DFT results

Crystal  System  Theory  Remark  Core-level Pd 3d5/2 binding energy (from the Fermi level, calibrated to one measured line) [eV]  Core-level Pd 3d5/2 binding-energy shift (relative to the substrate's own line) [eV]  Initial-state part of the Pd 3d5/2 shift (relative to the substrate's own line) [eV]  Final-state (screening) part of the Pd 3d5/2 shift (relative to the substrate's own line) [eV]
Pd(111) (clean surface)  surface Pd atom (bonded to 9 Pd, and to N of the adsorbate; 0.1 Å above the adsorbate-free surface's top heavy atom; one of 2 alike) beside the adsorbed product of the step NH3 → NH2* + H* (NH3 dissociates at a bond to H), 0.95 nm⁻² coverage  r2SCAN ΔSCF on r2SCAN+rVV10 geometries  the product may have lower forms  335.51  0.42  0.31  0.11